The (010) surface of NbW3 [Cmmm] (9.0 Å film) was studied in r2SCAN, where its electron work function equals 4.78 eV. Within PBE+U, hexagonal ZnTiO₃(0001) (18.4 Å thick film) is found to have an IP of 6.14 eV. Within PBEsol, monoclinic SnSi₅GeC₅ [Pm] is found to have an incompressibility of 161 GPa. The (001) surface of KF [Fm-3m] (21.2 Å film) was studied in HSE06@PBE, where its electron affinity χ equals 0.65 eV.